DFT results

monoclinic AlScYN₃ [C2/m] | DFT (PBEsol) (remark: doubtful: the gap is so narrow that the bands may be inverted) | reciprocal of the direction-averaged inverse hole effective mass: 0.425 m0
monoclinic Al₂Cs₂P₂S [C2/m] | TASK | reciprocal of the direction-averaged inverse hole effective mass: 0.733 m0